An N atom (in C12H29N3Ta; bonded to 2 C and Ta; one of 2 alike) of reacted Ta(NtBu)(NEt2)3 (split into C12H29N3Ta (on O and Zr) and C4H10N (on Zr)) on clean m-ZrO2(-111) (coverage 0.56 per nm²) was studied in r²SCAN+rVV10 (remark: other products may be lower), where its shortest N–C bond equals 1.46 Å, its largest bond length d(N–C) equals 1.47 Å, its r(N-Ta) equals 1.99 Å and its perpendicular height above the outermost heavy atom of the adsorbate-free substrate equals 2.4 Å.